Computed values

Mn2FeSn [F-43m], (110) facet, 8.4 Å film; HISS; net magnetic moment μ 2.82 Bohr magnetons per atom